## triclinic Nb2VFe3Ir3Ni3 in P-1, triclinic
PBEsol results
remark: doubtful
DOS near E_F (about ±0.4 eV): 0.681 states/eV per atom
DOS spin polarization near E_F: -32.04 %
G_VRH: 133.3 GPa
Hill-averaged Young's modulus: 340.5 GPa
highest phonon frequency at q = 0 for the cell used in the calculation: 268.1 cm^-1
highest spin moment of any atom: 1.988 Bohr magnetons

## BaCaW2O8 in I-4m2
r2SCAN results
E_form: -2.78 eV atom⁻¹

## tetragonal Ti2TaMo3 in P4mm, tetragonal
PBEsol results
atomic volume: 15.8 A^3/atom

## SnTe in P63/mmc
r2SCAN results
DOS near E_F (about ±0.4 eV): 0.199 states/eV per atom
highest phonon frequency at q = 0 for the cell used in the calculation: 133.9 cm^-1

## BaSr2CoSi2O8 in P-3m1
r2SCAN results
remark: doubtful
m_h* (harmonic average over directions): 4.156 m₀

## trigonal Sn2Bi2Te5 in P-3m1, trigonal
r2SCAN+rVV10 results
conduction-band effective mass: 0.16 m₀

## monoclinic Zn4SSe2Te in Cm, monoclinic
PBEsol results
conduction-band effective mass: 0.10 m₀

## cubic CsVCl6 in F-43m, cubic
AM05 results
E_form: -1.25 eV atom⁻¹

## monoclinic K2Li2ZrSe4 in C2/m, monoclinic
r2SCAN results
remark: without LO-TO splitting
ω_max(Γ): 422 cm^-1

## chalcopyrite copper gallium diselenide, +0.8% uniaxial strain along [100]
HSE06 results
theoretical band gap: 1.35 eV
lab value: unstrained CuGaSe2 (chalcopyrite, I-42d): band gap 1.7 eV (298 K)

## triclinic Zr2Ta5NbO12 in P1, triclinic
r2SCAN results
m_h* (harmonic average over directions): 2.520 m₀
highest phonon frequency at q = 0 for the cell used in the calculation: 779.8 cm^-1
formation energy referenced to the R-3 phases of ZrNb3O6 and ZrTa3O6: -1.912 meV/atom

## monoclinic RbTaOI4 in C2, monoclinic
r2SCAN+D3(BJ) results
remark: doubtful
m_h* (harmonic average over directions): 0.897 m₀

## trigonal MoWSe2Te2 in P3m1, trigonal
PBEsol+DMFT results
theoretical band gap: 0.78 eV

## orthorhombic Mo3AlGa2Sb3 in Fmm2, orthorhombic, -0.8% biaxial strain in the (100) plane
HSE06 results
DOS near E_F (about ±0.2 eV): 0.053 states/eV per atom
strain energy: 2.745 meV/atom
mean biaxial stress (tension positive): -3.301 GPa

## TiTe2 in P63/mmc
vdW-DF2 results
frequency of the lowest Γ-point optical mode (negative values denote imaginary frequencies): 15.89 cm^-1

## triclinic BaAg2SnS3Se in P1, triclinic
HSE06 results
atomic volume: 26.5 A^3/atom